Computed values

## a bilayer of GaSe-type Ga2SSe (S-Ga-Ga-Se from the bottom) on H-MoTe2 in AbA AbbA stacking, sites lettered from the bottom, anions in capitals, strained to a common lattice
optB86b-vdW results
remark: not checked against measurements; sensitive to the choice of valence shells
energy relative to AbA BccB stacking: 78.22 meV per unit cell
interlayer distance between facing atomic planes: 3.937 angstrom